Calculated properties

scalar-relativistic r2SCAN predicts that an isolated pair of neutral Na and Mg atoms (lowest electronic state found) has an energy of the highest occupied orbital at an internuclear distance of 0.35 Å of -6.70 eV, an energy of the highest occupied orbital at an internuclear distance of 0.4 Å of -6.13 eV, an energy of the highest occupied orbital at an internuclear distance of 0.45 Å of -5.64 eV, an energy of the highest occupied orbital at an internuclear distance of 0.5 Å of -5.25 eV, an energy of the highest occupied orbital at an internuclear distance of 0.6 Å of -4.94 eV and an energy of the highest occupied orbital at an internuclear distance of 0.7 Å of -3.82 eV.

CCSD(T)//PBE0-D3(BJ) predicts that the gas-phase reaction WCl5(PMe3) → WCl5 + PMe3 (remark: spin-orbit coupling is treated only roughly) has a bond dissociation energy at 298 K (as an enthalpy) of 145.6 kJ/mol.